Simulation summary

| Crystal | Space group | Case | Method | Result |
|---|---|---|---|---|
| cubic sodium antimonate | Fd-3m | ion: Na, by: vacancy | the learned potential PET-MAD (on structures that it relaxed and DFT didn't) | Na vacancy migration barrier from a machine-learned potential 0.70 eV; Na vacancy migration barrier for 3D diffusion (machine-learning potential) 0.70 eV |
| CsNaSnSe3 | Cmcm | gap: HSE06, wavelength: 589, thickness: 500 | r2SCAN+rVV10 with independent particles and HSE06's gap, at long wavelengths | n(0) (IPA) 2.23; long-wavelength birefringence in the independent-particle approximation 0.043 |